DFT results

Calculations on CsMnBr4 [R-3] (transition: Curie) with r²SCAN linear response, mean field yield a Curie temperature T_C in the mean-field approximation (linear-response method) of 398 K.
Calculations on orthorhombic Fe3O4 [Imma] (transition: Curie) with r²SCAN+U linear response yield a Curie temperature T_C in the mean-field approximation (linear-response method) of 857 K, a paramagnetic Curie temperature θ_p from linear-response theory of -704 K, an energy width of the spin-wave dispersion from a linear-response (LR) calculation of 125 meV and a spin-wave stiffness D from linear response of 586 meV Å².